Calculated properties

gas-phase reaction Sn(guan)2 → Sn(guan) + guan, guan: N,N'-diisopropyl-2-dimethylamidoguanidinato
functional: PBE0-D3(BJ)
d_min(Sn-N) to the leaving ligand in the reactant: 2.207 Å
longest Sn-N contact to the leaving ligand before dissociation, in the reactant: 2.383 Å
total Mayer-Wiberg bond order to the leaving ligand: 0.95
q_Bader(leaving ligand) in the reactant: -0.60 e
vertical electronic dissociation energy (unrelaxed fragments): 375 kJ/mol